First-principles data

With r²SCAN+rVV10, we obtain for BaCaMg4Bi4 in P2/m (remark: without LO-TO splitting) a highest Γ-point phonon frequency of 257 cm^-1.

With r²SCAN+rVV10, we obtain for RbAuP in P41212 (remark: without LO-TO splitting) a highest Γ-point phonon frequency of 376 cm^-1.

With DFT (r2SCAN), we obtain for SrAl2Si2O8 (strontium aluminosilicate) in P-3 (remark: without LO-TO splitting) a highest Γ-point phonon frequency of 1180 cm^-1.

With r²SCAN+rVV10, we obtain for Rb2NiP2 in Cmcm (remark: without LO-TO splitting) a highest Γ-point phonon frequency of 504 cm^-1.

With r²SCAN+rVV10, we obtain for NaAlSe2 in I4/mcm (remark: without LO-TO splitting) a highest Γ-point phonon frequency of 413 cm^-1.

With DFT (r2SCAN), we obtain for orthorhombic calcium zirconium oxide in Pnma (remark: without LO-TO splitting) a highest Γ-point phonon frequency of 770 cm^-1.

With DFT (r2SCAN), we obtain for NaICl4 (sodium tetrachloroiodate) in I4/mcm (remark: without LO-TO splitting) a highest Γ-point phonon frequency of 276 cm^-1.

With DFT (r2SCAN), we obtain for AlTaO4 (aluminium tantalate) in P2/c (remark: without LO-TO splitting) a highest Γ-point phonon frequency of 863 cm^-1.

Calculations on YB3O6 (yttrium metaborate) in C2 with DFT (r2SCAN) (remark: without LO-TO splitting) yield a highest Γ-point phonon frequency of 1493 cm^-1.

With DFT (r2SCAN), we obtain for NaMgCoH6 in F-43m (remark: without LO-TO splitting) a highest Γ-point phonon frequency of 2077 cm^-1.

With r²SCAN+rVV10, we obtain for Na2CeSe3 in Cmmm (remark: without LO-TO splitting) a highest Γ-point phonon frequency of 203 cm^-1.

Calculations on LiTlSe in P4/nmm with DFT (LDA) (remark: without LO-TO splitting) yield a highest Γ-point phonon frequency of 383 cm^-1.

Calculations on SrBPO5 in P3121 with r²SCAN+rVV10 (remark: without LO-TO splitting) yield a highest Γ-point phonon frequency of 1214 cm^-1.

With DFT (r2SCAN), we obtain for CsLi2AcF6 in Fm-3m (remark: without LO-TO splitting) a highest Γ-point phonon frequency of 420 cm^-1.

With r²SCAN+rVV10, we obtain for Na2AlBS4 in I-4 (remark: without LO-TO splitting) a highest Γ-point phonon frequency of 622 cm^-1.

Calculations on ordered LiI0.5Br0.5 in R-3m with r²SCAN+D4 (remark: without LO-TO splitting) yield a highest Γ-point phonon frequency of 332 cm^-1.

With DFT (r2SCAN), we obtain for BaP2O5F2 in C2 (remark: without LO-TO splitting) a highest Γ-point phonon frequency of 1267 cm^-1.

Calculations on Li2PbSiO4 in Pmn21 with DFT (r2SCAN) (remark: without LO-TO splitting) yield a highest Γ-point phonon frequency of 931 cm^-1.

Calculations on Rb2(N3)I in P4/mbm with r²SCAN+rVV10 (remark: without LO-TO splitting) yield a highest Γ-point phonon frequency of 2107 cm^-1.

Calculations on ZnIn2SnTe4 in P3m1 with r²SCAN+rVV10 (remark: without LO-TO splitting) yield a highest Γ-point phonon frequency of 200 cm^-1.

Calculations on cubic ThTaN3 with DFT (r2SCAN) (remark: without LO-TO splitting) yield a highest Γ-point phonon frequency of 721 cm^-1.

With DFT (r2SCAN), we obtain for Li2ZnF4 in I-42m (remark: without LO-TO splitting) a highest Γ-point phonon frequency of 509 cm^-1.

Calculations on cubic Rb2GeF6 in Fm-3m with DFT (r2SCAN) (remark: without LO-TO splitting) yield a highest Γ-point phonon frequency of 604 cm^-1.

With DFT (r2SCAN), we obtain for SrPbO2 in C2/c (remark: without LO-TO splitting) a highest Γ-point phonon frequency of 381 cm^-1.